Co2MoRu (P4/mmm) was studied in SevenNet-l3i5 (machine-learned potential), where its K0 equals 268 GPa.
InSc2 (P63/mmc) was studied in vdW-DF-cx, where its average DOS within approximately ±0.2 eV of the Fermi level equals 1.376 states/eV per atom.
BeSe2Zn (R3m) (biaxially strained by +1% in the (0001) plane) was studied in PET-MAD-S 1.6 (machine-learned potential), where its atomic volume equals 20 Å³/atom.
Within DFT (PBEsol), CoV3 (Pm-3n) is found to have a Poisson's ratio from the Hill-averaged bulk and shear moduli of 0.280, a longitudinal wave speed cL in a polycrystal of 7.337 km s⁻¹, a polycrystalline transverse sound velocity of 4.059 km s⁻¹ and a Debye temperature from elastic constants of 587.0 K.